First-principles data

Q: What does DFT (LDA) give for trigonal Au₂Cu₂InSn₃ (P3m1) (remark: doubtful: it includes the strain energy of another functional's geometry)?
A: The mixing enthalpy with respect to P3̄m1 AuCuSn₂ and P3̄m1 AuCuIn₂ is -10.14 meV atom⁻¹.